First-principles data

Formula  Symmetry  Case  Functional  Remark  Result
PdAl  P2_13  Pd randomly substituted for Al, 6.2 per 100 lattice sites, or 12% of the Al sites  PBEsol  -  crystallographic density Dx 8.28 g/cc; relative volume difference from the pristine crystal with the same number of sites (uncertain by 0.5 percentage points or more) 1.0 %
wurtzite ZnO with Li on 16.7% of the cation sites and Al on 16.7% of the cation sites  -  stress-free, one quasi-random Zn32Li8Al8O48 cell  r2SCAN+rVV10  -  volumetric mass density 4.857 g/cc; effective polar phonon frequency perpendicular to c 406 cm-1; effective polar-mode frequency along the c-axis 392 cm-1
monoclinic P21/c ZrO2 with 6.25% cation-site Sc doping and 1.56% of O sites vacant for charge compensation  -  clamped to the polar phase's (001) plane at +3% biaxial strain, in its own lowest orientation, one quasi-random Zr30Sc2O63 cell  r2SCAN+rVV10  -  volumetric mass density 5.589 g/cc; effective polar phonon frequency 341 cm-1
monoclinic P21/c ZrO2 with 6.25% cation-site Mg doping and 3.12% of O sites vacant for charge compensation  -  clamped to the polar phase's (001) plane at +2% biaxial strain, in its own lowest orientation, one quasi-random Zr30Mg2O62 cell  r2SCAN+rVV10  -  volumetric mass density 5.595 g/cc; effective polar phonon frequency 348 cm-1
monoclinic Hf0.5Zr0.5O2 (P21/c) alloyed with Ge at 6.25% of the metal sites  -  clamped to the polar phase's (001) plane at -2% biaxial strain, in its own lowest orientation, one quasi-random Hf15Zr15Ge2O64 cell  r2SCAN+rVV10  -  volumetric mass density 8.036 g/cc; effective polar phonon frequency 358 cm-1
t-Hf0.5Zr0.5O2:Mg (P42/nmc) with 3.12% Mg on the cation sublattice and 1.56% charge-compensating V_O on the O sublattice  -  clamped to the polar phase's (001) plane at +1% biaxial strain, in its own lowest orientation, one quasi-random Zr16Hf15MgO63 cell  r2SCAN+rVV10  the tetragonal cell is distorted, and is tetragonal only on average  volumetric mass density 7.891 g/cc; effective polar phonon frequency 214 cm-1
monoclinic (P21/c) ZrO2 with La on 6.25% of the cation sites and compensating vacancies on 1.56% of the O sites  -  clamped to the polar phase's (001) plane at +3% biaxial strain, in its own lowest orientation, one quasi-random Zr30La2O63 cell  r2SCAN+rVV10  -  volumetric mass density 5.749 g/cc; effective polar phonon frequency 323 cm-1
tetragonal (P42/nmc) ZrO2  -  clamped to the polar phase's (101) plane at -2% biaxial strain, in its own lowest orientation  r2SCAN+rVV10  -  volumetric mass density 6.202 g/cc; effective polar phonon frequency 243 cm-1
ZrN  Fm-3m  Al randomly substituted for Zr, 2.9 per 100 lattice sites, or 6% of the Zr sites  PBEsol  -  crystallographic density Dx 7.23 g/cc; relative volume difference from the pristine crystal with the same number of sites (uncertain by 0.5 percentage points or more) -1.3 %
wurtzite AlN co-doped with Zn (8.33% of cation sites) and Zr (8.33% of cation sites)  -  (0001) film at +2% biaxial strain, one quasi-random Al40Zn4Zr4N48 cell  r2SCAN+rVV10  -  volumetric mass density 3.694 g/cc; effective polar phonon frequency perpendicular to c 599 cm-1; effective polar-mode frequency along the c-axis 506 cm-1
polar orthorhombic (Pca21) Hf0.25Zr0.75O2 with uncompensated vacancies on 6.25% of the O sites  -  stress-free, one quasi-random Zr24Hf8O60 cell  r2SCAN+rVV10  -  volumetric mass density 7.096 g/cc; effective polar phonon frequency 316 cm-1
polar orthorhombic (Pca21) Hf0.5Zr0.5O2 with Al on 6.25% of the cation sites, compensating vacancies on 1.56% of the O sites and uncompensated vacancies on 3.12% of the O sites  -  stress-free, one quasi-random Hf15Zr15Al2O61 cell  r2SCAN+rVV10  -  volumetric mass density 8.007 g/cc; effective polar phonon frequency 297 cm-1
tetragonal (P42/nmc) Hf0.5Zr0.5O2 co-doped with La on 6.25% and Ge on 3.12% of the cation sites, with compensating vacancies on 1.56% of the O sites  -  stress-free, one quasi-random Zr15Hf14La2GeO63 cell  r2SCAN+rVV10  -  volumetric mass density 8.014 g/cc; effective polar phonon frequency 218 cm-1
tetragonal (P42/nmc) ZrO2 co-doped with Y on 6.25% and Ti on 3.12% of the cation sites, with compensating vacancies on 1.56% of the O sites  -  stress-free, one quasi-random Zr29Y2TiO63 cell  r2SCAN+rVV10  -  volumetric mass density 5.989 g/cc; effective polar phonon frequency 239 cm-1
tetragonal (P42/nmc) Hf0.5Zr0.5O2 co-doped with La on 6.25% and Ce on 3.12% of the cation sites, with compensating vacancies on 1.56% of the O sites  -  stress-free, one quasi-random Zr15Hf14La2CeO63 cell  r2SCAN+rVV10  -  volumetric mass density 8.061 g/cc; effective polar phonon frequency 212 cm-1
wurtzite AlN co-doped with Zn (8.33% of cation sites) and Ti (8.33% of cation sites)  -  (0001) film at -2% biaxial strain, one quasi-random Al40Zn4Ti4N48 cell  r2SCAN+rVV10  -  volumetric mass density 3.685 g/cc; effective polar phonon frequency perpendicular to c 672 cm-1; effective polar-mode frequency along the c-axis 592 cm-1